Computed values

* HfSiO₄ with a Mg₃Be overlayer: r²SCAN (remark: a learned potential made the glass) work function Φ of the detached electrode 3.46 eV
* film of TiO₂ (100) (P4₂/mnm) on tetragonal GeO₂ (100): r2SCAN+rVV10 work of separation W_sep 2.74 J/m2, minimum atom–atom distance between film and substrate 1.89 Å, interface dipole (ID) -0.967 eV
* film of Co₂Si (101) on NiSb₂ (110): r2SCAN+rVV10 work of separation W_sep 2.84 J/m2, minimum atom–atom distance between film and substrate 2.31 Å, contact potential difference Φ(film) − Φ(substrate) 0.259 eV
* ZnO–Mg₀.₂₅Cd₀.₁₈₇₅Zn₀.₅₆₂₅O heterointerface (substrate: Cd₀.₂₅Zn₀.₇₅O(101̄0)): HSE06 with spin–orbit coupling electron barrier from the first layer into the second layer 0.0386 eV, calculated bandgap of the first layer 2.32 eV, calculated bandgap of the second layer 2.50 eV
* ordered Mg₀.₆Zn₀.₄InNS (Pmc2₁, No. 26): r²SCAN formation energy per atom -0.70 eV per atom
* film of Ir (111) on cubic ZrO₂ (111): r2SCAN+rVV10 minimum atom–atom distance between film and substrate 2.10 Å, interface dipole (ID) 0.573 eV
* MgO (100)/Ge (111) heterostructure, lattice match 2: r2SCAN+rVV10 with HSE06 band edges hole barrier from the film into the substrate -3.22 eV, electron barrier from the substrate into the film 2.80 eV; vs measured: the interface of Ge with MgO: valence band offset 3.68 eV (Ge's edge is the higher, MgO film on n-type Ge(001), XPS core-level), conduction band offset 3.48 eV (MgO's edge is the higher, from measured valence offset and band gaps 7.83 and 0.67 eV, XPS core-level)
* film of SrSe (100) on AgGaTe₂ (110): r2SCAN+rVV10 work of separation W_sep 0.403 J/m2, minimum atom–atom distance between film and substrate 2.53 Å, interface dipole (ID) -1.48 eV
* Hf₃TaO (Pm3̄m, No. 221): r²SCAN rigidity modulus 91 GPa, elastic modulus (E) 232 GPa
* Sn/Si (110) interface: r2SCAN with HSE06 band edges n-type SBH 0.641 eV, p-type SBH 0.478 eV; vs measured: Sn on Si: Schottky barrier for electrons 0.58 eV (100 to 200 K, n-type, polycrystalline contact, (111) and (100) faces, C-V)
* Ba₂Ta₂O₇/4H-SiC insulator-semiconductor interface: r²SCAN (remark: a learned potential made the glass) mass density of the insulator 6.06 g/cm^3, insulator ε∞ 3.25
* CsY₃ThCoNi₂C₉ (Pmn2₁, No. 31): r²SCAN magnetization M 0.00 μ_B/atom